Calculated properties

Calculations on rhombohedral NaTiNBr (space group R3m, No. 160) (+3% (0001) biaxial strain) with optB86b-vdW (remark: doubtful) yield a density of states N(E) averaged over approximately EF ± 0.2 eV of 0.341 states/eV per atom and a near-EF spin polarization of 93.58 %.

Calculations on orthorhombic TiNbSi4 (space group Amm2, No. 38) with PBEsol+SOC yield a density of states N(E) averaged over approximately EF ± 0.2 eV of 0.441 states/eV per atom.

Calculations on B2 AuMg with BLYP yield a density of states N(E) averaged over approximately EF ± 0.2 eV of 0.285 states/eV per atom, a shear modulus (VRH average) of 34.96 GPa, a Hill-averaged Young's modulus of 92.22 GPa, a second-order elastic constant C11 of 114.5 GPa, a second-order elastic constant C12 of 69.90 GPa and a second-order elastic constant C44 of 47.24 GPa.

Calculations on ε-dititanium nitride (space group P42/mnm, No. 136) (ε_biax = -2.4% in the (001) plane, all other strains zero) with rSCAN yield a density of states N(E) averaged over approximately EF ± 0.2 eV of 0.443 states/eV per atom.

With DFT (PBE), we obtain for Nb2CIn MAX phase a density of states N(E) averaged over approximately EF ± 0.2 eV of 0.462 states/eV per atom.

With rev-vdW-DF2, we obtain for monoclinic Sn4SSeTe2 (space group Pm, No. 6) (same cell size and shape as Ge4SSeTe2) (remark: doubtful) a density of states N(E) averaged over approximately EF ± 0.2 eV of 0.056 states/eV per atom.

With r2SCAN meta-GGA, we obtain for tetragonal Th2SbN2 (space group I4/mmm, No. 139) (-1% (001) biaxial strain) a density of states N(E) averaged over approximately EF ± 0.2 eV of 0.178 states/eV per atom, a strain energy of 2.824 meV per atom and an average in-plane stress (tensile positive) of -2.008 GPa.

With DFT-LDA, we obtain for Mo (space group Im-3m) a density of states N(E) averaged over approximately EF ± 0.2 eV of 0.622 states/eV per atom and an average electron speed at the Fermi level of 8.050 10⁵ m/s.

With LDA (VWN), we obtain for monoclinic TiSnTe4 (space group P2/m, No. 10) (uniaxial strain ∥ [010]: -2%) a density of states N(E) averaged over approximately EF ± 0.2 eV of 0.578 states/eV per atom.

Calculations on Cr2MoN3 (space group P-3m1) with DFT (PBE) yield a density of states N(E) averaged over approximately EF ± 0.2 eV of 0.766 states/eV per atom, a near-EF spin polarization of 52.92 % and a max. atomic spin moment ms of 2.536 μB.

With r²SCAN+rVV10, we obtain for Nb2CN (space group R-3m) (+2% biaxial strain in the (10-10) plane) a density of states N(E) averaged over approximately EF ± 0.2 eV of 0.294 states/eV per atom and an average electron speed at the Fermi level of 7.436 10⁵ m/s.

With DFT (PBEsol), we obtain for TiReFeIr (space group P4mm) (on the lattice of TiReFeCo) a density of states N(E) averaged over approximately EF ± 0.2 eV of 0.902 states/eV per atom, an average electron speed at the Fermi level of 2.647 10⁵ m/s, a near-EF spin polarization of -18.66 % and a max. atomic spin moment ms of 1.450 μB.